Simulation summary

Formula  Symmetry  Case  Functional  Result
Ge₃Ti₅  P6₃/mcm  cadmium dopant on a germanium site (Cd(Ge)), 1 in 12  r2SCAN meta-GGA  a 7.576 Å; lattice parameter c 5.225 Å; average bond length at the dopant site (11 nearest neighbors) 2.822 Å; relative variation of the volume per atom 1.341 %
LaNi₂Zn₅  -  (010) film, about 7 Å thick (on the ordered crystal's own axes)  DFT (PBEsol)  a 3.839 Å; unit-cell edge length b 9.179 Å; mean NN distance 2.465 Å; height difference Δz between the highest and lowest atoms 5.993 Å
Pd₁₃Te₃  Fd3̄m  phosphorus dopant on a tellurium site (P(Te)) (site 1 of 2), 1 in 6  r2SCAN meta-GGA  a 12.73 Å; average bond length at the dopant site (8 nearest neighbors) 2.500 Å; relative variation of the volume per atom -1.387 %
O₈W₂Zr  Pmn2₁  lanthanum dopant on a zirconium site (La(Zr)), 1 in 4  r2SCAN meta-GGA  a 6.049 Å; unit-cell edge length b 7.307 Å; lattice parameter c 9.307 Å; average bond length at the dopant site (6 nearest neighbors) 2.378 Å; relative variation of the volume per atom 3.248 %